When a Tc-on-Si substitution (Tc_{Si}) in β-silicon nitride (charge +1, spin 1, about Cs symmetry, nucleus: Si with 4 N at 1.72 to 1.75 Å, 3.09 Å from the atom with the most spin, mean of 2 alike) is calculated with PBEsol on HSE06 geometries, the local spin population from Voronoi analysis is 0.014 electrons.
We ran HSE06 on Sb on Y's site in cubic Y2O3 [Ia-3] (on the Y site with 6 O neighbours at a mean 2.28 Å, net spin 0 μB at charge -2 and 1 μB at charge -3) (remark: it has rearranged away from the named sites; one charge is never the lowest (negative U); from an extrapolated curve; such values missed their lab check) and found that its reorganisation energy λ for q = -3, starting at the q = -2 equilibrium geometry is 1.75 eV.
We ran r²SCAN+rVV10 on C2H6 adsorbed on hydroxylated rutile SnO2(110), with 4.7 terminal OH and 4.7 bridging OH per nm² (coverage 0.78 per nm², intact) and found that its d_min(C_ads···H_surf), nonbonded is 2.80 angstrom, its largest adsorption-induced change in C-H bond length is 0.001 angstrom and its largest-magnitude change in C-C bond length on adsorption (signed) is 0.001 angstrom.
We ran BEEF-vdW on rev-vdW-DF2 geometries on an ordered monolayer of the carboxylic acid C5H10O2 (R-COOH → RCOO* + ½ H2, R = butyl) on Pd(111) (clean surface) (remark: this kind of calculation missed its lab check; r2SCAN+rVV10's magnetism here may be an artefact) and found that its surface density that minimises the energy per adsorbed molecule (3.81, 4.36 and 5.09 compared) is 4.36 molecules/nm².
We ran r²SCAN ΔSCF on r²SCAN+rVV10 geometries on a surface O atom (bonded to 3 Zn, and to Al of the adsorbate; 0.1 Å above the adsorbate-free surface's top heavy atom; one of 2 alike) beside the adsorbed product of the step AlMe3 → AlMe2* + Me* on ZnO(10-10) (wurtzite, clean surface) (coverage = 0.75/nm2) (remark: its lab check passed, but had no case like this; the product may have lower forms) and found that its O 1s binding energy (referenced to the vacuum level of the adsorbate-free surface, calibrated to one measured line) is 535.44 eV, its ΔE_B(O 1s) relative to the substrate line is -0.03 eV, its initial-state O 1s chemical shift referenced to the substrate signal is -0.28 eV and its final-state component of the O 1s CLS (referenced to the substrate line) is 0.25 eV.
When the sublimation 1/2 Ti2(dmae)4(C2H4O2)2(s) → TiC10H24N2O4(g) (C2H4O2 has SMILES [O-]CC[O-]) (1 formula unit per primitive cell of the P-1 molecular crystal) is calculated with r²SCAN+rVV10//rev-vdW-DF2 (remark: the same calculation in rev-vdW-DF2 missed its lab check on differences between like compounds), the magnitude of the static lattice energy (vibrations neglected) is 148.1 kJ/mol and the heat of sublimation at 298 K is 144.3 kJ/mol.
When a substrate-free HfO2 film 6 cation layers thick, cut parallel to the (101) plane of the tetragonal P42/nmc crystal (indexed to lattice parameters 3.6, 3.6 and 5.2 Å, clean slab, each 45 Å² surface cell containing 1 O vacancy and 1 Ba on second-cation-layer Hf sites) is calculated with r²SCAN+rVV10 (remark: this method missed its lab check; the doped film is only metastable; includes the doped film's leaving its phase with the dopants in the middle), the segregation energy of Ba from the film's middle, negative if favorable is 0.023 eV per Ba.
When SiH3N(CH3)2* → SiH2N(CH3)2* + H* on Si-terminated C54-TiSi2(111) with preadsorbed N(CH3)2 at 3.7 nm⁻² (slab area 1.36 × 10⁻¹⁴ cm² per cell) is calculated with harmonic transition-state theory on r²SCAN+rVV10//rev-vdW-DF2 (remark: the same calculation in rev-vdW-DF2 missed its lab check on clean surfaces' barriers; an adsorbed state may be short-lived; it may split as it lands; the layer rearranges into a higher form than its reference, and a lower one may exist; may be too fast, as any rise to the separated fragments isn't counted), the lg(k_fwd/s⁻¹) at 200 °C is 4.6, the lg(k_fwd/s⁻¹) at 300 °C is 5.5 and the lg(k_fwd/s⁻¹) at 400 °C is 6.2.
We ran r²SCAN+rVV10 on monolayer Ga2Se3 in the α-In2Se3 structure (at +4% biaxial strain, in a form with both metals fourfold, on the polar form's lattice) (remark: not checked against measurements) and found that its total energy minus that of the polar structure is -43.50 meV per 5-atom cell.
We ran rev-vdW-DF2//r²SCAN+rVV10 on the etch step (*O)2SiF2 + Cl(g) → (*O)SiClF2 + *O• (Cl• breaking the Si-O back bond, from the Si side; once the site has reacted with 1 HF) on α-cristobalite SiO2(101) with 4.9 F per nm² (1.63 nm² cell) (remark: r2SCAN+rVV10 missed its lab check on barriers; semilocal DFT tends to lower or remove radicals' barriers; without the halogen atom's spin-orbit coupling) and found that its E_TS − E_separated reactants is 1.05 eV.
When an O atom (in C4H9O; bonded to C, and to Ti of the surface; accepting an H bond from O) of the adsorbed product of the step OH* + tBuOH → OtBu* + H2O on hydroxylated anatase TiO2(001), with 4.7 terminal OH per nm² (coverage 0.78 per nm²) is calculated with HSE06 ΔSCF on r²SCAN+rVV10 geometries (remark: not checked against measurements; the real surface's full reconstruction is left out; the product may have lower forms), the core-level O 1s binding-energy shift (relative to O bonded to H and C in gaseous tBuOH) is -1.71 eV.
We ran HSE06 on Tc incorporated on the Ga sublattice in zinc-blende GaP [F-43m, cubic] (charge -1, spin 1/2, about C3v symmetry, nucleus: P with 1 Tc at 2.29 Å and 3 Ga at 2.34 to 2.37 Å, 2.29 Å from the atom with the most spin, mean of 3 alike) (remark: the isotropic part lacks core polarization) and found that its isotropic ³¹P hyperfine coupling constant is -42.1 MHz and its dipolar ³¹P hyperfine coupling T (A∥ = A_iso + 2T) is 1.38 MHz.
We ran PBEsol on Nb in the Σ7 (0001) twist grain boundary of HCP Ru (1.33 nm² per solute atom) (remark: only its sign in r2SCAN was checked against measurements) and found that its Rice-Wang change in work of separation per solute atom, solute at its most stable site on either fracture surface (negative if embrittling) is -0.21 eV.
When a shorted capacitor of tetragonal (P42/nmc) HfO2 (100) between O-ended IrO2(100) electrodes (8 cation planes thick, clamped to the polar phase's lattice, pseudocubic indices, fourfold axis in the plane along the polar phase's long axis, rutile IrO2 strained to fit the film, abrupt single-domain model, at the wider of its two interfaces) is calculated with r²SCAN+rVV10 (remark: not checked against measurements; the electrode is strained by up to 5.1%; the film didn't stay uniform, so its phase and any polarization are only the starting ones; an electrode reconstructed; the film reconstructed here), the number of contacts from film Hf to electrode Ir, normalized by interface area is 15.3 per nm², the d_min(Hf_film–Ir_electrode) is 2.79 angstrom and the mean contact distance between the film's hafnium and the electrode's iridium atoms is 3.39 angstrom.
We ran PBE0-D3(BJ)//ωB97X-D3(BJ) on the gas-phase ligand-exchange reaction RuCl4 + AlH(CH3)2 → RuHCl3 + Al(CH3)2Cl (remark: not checked against measurements; a ground state's spin is unsure) and found that its enthalpy of reaction at 298 K is -152.2 kJ/mol.
We ran harmonic transition-state theory on r²SCAN+rVV10//rev-vdW-DF2 on the reaction Hf(cyclo[CCHCHCHCH])Cl* → Hf(cyclo[CCHCHCHCH])* + Cl* on Hf/N-terminated HfN(100) (remark: the same calculation in rev-vdW-DF2 missed its lab check on barriers) and found that its lg(k_fwd/s⁻¹) at 200 °C is -0.6, its lg(k_fwd/s⁻¹) at 300 °C is 1.7, its lg(k_fwd/s⁻¹) at 400 °C is 3.4 and its 300 °C reverse rate constant per site at unit coverages, log10(k/s⁻¹) is 8.2.